With DFT (r2SCAN), we obtain for Si on the O site in zinc oxide (ZnO) a net atomic charge of Si from Bader analysis, defect charge state +4 of 2.39 e and a net atomic charge of Si from Bader analysis, defect charge state +2 of 2.12 e.
Calculations on Al–Cl bond cleavage in Al(CH3CH(CH2)CH3)3Cl* to give Al(CH3CH(CH2)CH3)3* and Cl* on the Al-terminated (100) surface of RuAl with harmonic transition-state theory on rev-vdW-DF2 (remark: this method missed its lab check on barriers) yield a log10 kf(200 °C) in s⁻¹ of 4.1, a log10 kf(300 °C) in s⁻¹ of 5.7, a log10 kf(400 °C) in s⁻¹ of 6.9 and a log10 kb (s⁻¹ per site, unit coverages) at 300 °C of 6.2.
With transition-state theory on r2SCAN+rVV10, we obtain for the reaction [C5H7O2]* + Ru(EtCp)2 → EtCp* + [C5H7O2]Ru(EtCp)* (Ru(EtCp)2 = bis(ethylcyclopentadienyl)ruthenium) at a full inhibitor layer of acetylacetone (enol) (bound by Hacac → C5H7O2* + ½ H2; 3.4 per nm²), less one molecule per cell, on pristine (100) surface of TiN (1.78 nm² cell, gas at 10 Pa) (remark: not checked against measurements; a structure isn't fully relaxed; from a constrained structure, not a true saddle; its electronic state is in doubt; the final products' energy is unknown; with estimated vibrations) a base-10 logarithm of the per-site net rate in s⁻¹ at 150 °C, assuming no competing reactions of -48.6, a base-10 logarithm of the per-site net rate in s⁻¹ at 250 °C, assuming no competing reactions of -39.5 and a base-10 logarithm of the per-site net rate in s⁻¹ at 350 °C, assuming no competing reactions of -33.3.
With a mean-field microkinetic model on RPBE//rev-vdW-DF2 (worse than guessing on published processes), we obtain for thermal-mode ALD of NiSi, step 1 Ni(CO)4, step 2 Si2Cl6, step 3 H2, on the NiSi(111) growth surface with both Ni and Si in the terminating layer (doses: 10 Pa for 2 s then 100 Pa for 10 s then 100 Pa for 10 s, with 5 s purges) (remark: this model missed its lab check; growth from the precursor alone may be false; the model has no sink for the precursor's carbon, so any that stays limits growth; no growth of NiSi; that may be false, as this functional puts deposition too far uphill) a net Ni GPC at 100 °C of 0.00 atoms/nm², a net Si GPC at 100 °C of 0.00 atoms/nm², a net Ni GPC at 200 °C of 0.00 atoms/nm², a net Si GPC at 200 °C of 0.00 atoms/nm², a net Ni GPC at 300 °C of 0.00 atoms/nm² and a net Si GPC at 300 °C of 0.00 atoms/nm².
Calculations on aqueous Si-Sn scission with HF as the etching species (SiH2(OH)-SnH3 cluster for SiGeSn) (3 further explicit waters, etchant at 1 mol/L, associative path) with ωB97M-V/SMD//B3LYP-D4 (remark: this method missed its lab check) yield a relative electronic energy of the pre-reactive complex (separated reactants set to zero) of -30.7 kJ/mol, an electronic energy of the first transition structure (Si–F formation accompanied by 2 H transfers) measured from the reactants at infinite separation of -0.8 kJ/mol, an electronic energy ΔE of the first intermediate (an adduct) with the separated reactants as zero of -6.1 kJ/mol, an electronic energy of TS2 (2 H transfers) relative to the separated reactants of -4.6 kJ/mol, a ΔE_elec of INT2 (adduct) vs. separated reactants of -48.5 kJ/mol and a ΔE‡_elec (separated reactants → TS3, Si–Sn bond rupture with H transfer) of -4.1 kJ/mol.
With PBE0-D3(BJ)//ωB97X-D3(BJ), we obtain for gas-phase negative ion formation via e⁻ + ReH4 → ReH3⁻ + H (remark: not checked against measurements) a thermochemical onset at 0 K of 1.50 eV.
With PBEsol on HSE06 geometries, we obtain for Cu on the Al site in alpha-alumina (charge 0, spin 1, about C3 symmetry) an integrated spin density summed over all Al sites of 0.01 electrons, an integrated spin density summed over all Cu sites of 0.93 electrons and an integrated spin density summed over all O sites of 1.06 electrons.
Calculations on GaN in P63mc (wurtzite structure, in compression along [0001], other stresses relaxed) with DFT (r2SCAN) yield a stiffness of the softest long-wavelength acoustic mode at 12% compressive strain of 25.3 GPa.
With hybrid DFT (HSE06), we obtain for N migration by the interstitial mechanism in MgO in Fm-3m (path: the lowest for long-range travel, charge -1) (remark: a rival form or path lies close; not checked against measurements) a ΔVm (> 0 if the migration barrier rises under compression) of 1.4 Å³, a lowest slope of migration energy vs. tensile biaxial strain in the (001) plane among hop orientations of -161 meV/%, a biaxial strain sensitivity of the activation energy for migration, (001) plane, tension positive, signed maximum over orientations of 51 meV/%, a minimum strain derivative of the migration barrier over orientations, uniaxial stress along [110] (tensile strain positive) of -125 meV/% and a (∂Em/∂ε)_max over orientations, uniaxial stress along [110], tension positive of 24 meV/%.
Calculations on an N vacancy near the Si3N4/polar-GaN interfaces (6.0 Å into the GaN from interface 2, the N face, (000-1), of GaN against Si3N4, at a site bonded to 4 Ga) with TASK (remark: one site in one model; shallow levels aren't counted) yield a stable charge state at the VBM of GaN of 1 e and a lowest-energy charge state with the Fermi level at the GaN CBM of -1 e.
Calculations on interstitial H in non-crystalline Ga-Zn oxide of metal ratio Ga:Zn = 1:5 with HSE06 (relaxed in HSE06) (remark: a learned potential made the glass; not checked against measurements; the RPA puts such levels lower in energy; some of its traps are shallow in r2SCAN, and may ionise in a larger cell) yield a standard deviation over samples of the +1/-1 transition level, between each charge's most stable site of 0.12 eV.
With r2SCAN with HSE06 band edges + a polaron self-interaction correction, we obtain for Na on the Al site in zinc-blende aluminum phosphide in F-43m, #216 (remark: such peaks were too low in GaN) a photoluminescence peak energy for radiative recombination of a conduction-band electron with the defect in charge state -1 of 0.47 eV.
Calculations on an H atom (neighbours Zn at 1.72 Å (which has 5 O), Zn at 1.81 Å (4 O); nearest O at 2.49 and 2.53 Å) with the most spin in its sphere at interstitial H (charge 0; as H on metal; nearest metals Zn at 1.7 Å, Zn at 1.8 Å, Ga at 3.2 Å, Ga at 3.3 Å and Ga at 3.3 Å) in amorphous Ga-Zn oxide (Ga:Zn = 1:1) with LAK on r2SCAN geometries (remark: a learned potential made the glass; the structure isn't a minimum in HSE06; this form is never the stable one in HSE06) yield a s contribution to the local spin moment in the PAW sphere of 0.185 electrons.
With optB88-vdW//r2SCAN+rVV10, we obtain for the reaction HfCl4 → HfCl3* + Cl* at a full inhibitor layer of acetic acid (bound by AcOH + OH* → C2H3O2* + H2O; 5.7 per nm²) on wurtzite-type CoO(0001) surface with a bridging OH coverage of 5.7 nm⁻² (model of the native oxide of Co) (1.40 nm² cell) (remark: not checked against measurements; an unconfirmed saddle; this method nearly closes the oxide's gap) an apparent activation energy relative to the separated reactants of 0.88 eV, an activation barrier from the adsorbed state of 1.41 eV and a transition-state energy difference between the inhibited and uninhibited surfaces (inhibited − uninhibited, each at its best site) of 3.44 eV.
With rev-vdW-DF2, we obtain for atomic Ni adsorbed on Ni-terminated δ-Ni2Si(100) (axes b < a < c) (remark: this method missed its lab check) a formation energy with respect to Ni(s) of 0.06 eV.
Calculations on wurtzite Al0.67Sc0.33N with Ge on 6.25% of the cation sites and compensating vacancies on 2.08% of the cation sites (stress-free, one quasi-random Al28Sc16Ge3N48 cell) with DFT (LDA) (remark: the same calculation in r2SCAN+rVV10 missed its lab check) yield an in-plane optical dielectric constant (perpendicular to c) of 5.47 and an optical dielectric constant along the c-axis of 5.74.